First-principles data

CaAg<sub>2</sub>SnS<sub>4</sub> [#111] by HSE -> theoretical minimum direct band gap 1.85 eV, theoretical electronic band gap E<sub>g</sub> with SOC included 1.79 eV
double perovskite NaCa<sub>2</sub>IO<sub>6</sub> by r²SCAN+rVV10 -> ΔE<sub>f</sub> -2.05 eV/atom
ScCo<sub>4</sub>Ge<sub>6</sub> [#166] by r²SCAN -> magnetic moment 0.00 μB/atom
SbSe [#164] by optB86b-vdW -> cell volume per atom 27.8 Å³/atom
rock-salt SrO [Fm-3m], (100) surface by r²SCAN -> IP 3.75 eV
In4GeS3 [I4/mmm], (001) surface by r²SCAN -> E<sub>surf</sub> 0.34 J m-2
Ca<sub>3</sub>AlN<sub>3</sub> [#14] by diffusion Monte Carlo on cohesion (with LDA's fixed nodes) -> cohesive energy E<sub>coh</sub> from diffusion quantum Monte Carlo 4.544 eV/atom
LaNi [Cmcm], no spin by r²SCAN -> ΔE<sub>f</sub> -0.26 eV/atom; vs expt.: LaNi (Cmcm): formation enthalpy -49.6 kJ/mol (298 K, high temperature calorimetry)
HfCuSiAs [#129], (113) surface by r²SCAN -> workfunction 4.49 eV
dimagnesium nickel tetrahydride [#44] by r²SCAN -> magnetic moment 0.00 μB/atom
(H3O)I [R3m], (11-20) surface by r²SCAN+rVV10 -> E<sub>surf</sub> 0.17 J m-2
potassium tetraoxorhenate(VII) [#88], (001) surface by r²SCAN -> IP 7.99 eV